Calculated properties

PBEsol on r2SCAN+rVV10 geometries run on free-standing (111) slab of polar orthorhombic (Pca21) HfO₂ with 2 cation layers, polar axis along c, clean surfaces (remark: not checked against measurements) finished: ΔE_bulk of the parent phase relative to the m-phase (P21/c) = 60.0 meV per cation, electron potential energy in vacuum outside the positive polar surface minus that outside the negative one = -0.76 eV
PBEsol on r2SCAN+rVV10 geometries run on free-standing (011) slab of polar orthorhombic (Pca21) ZrO₂ with 8 cation layers, after in-plane cell relaxation, using pre-relaxation areas, no surface passivation, c as polar axis, P+ and P− faces as cut (remark: not checked against measurements) finished: ΔE_bulk of the parent phase relative to the m-phase (P21/c) = 52.3 meV per cation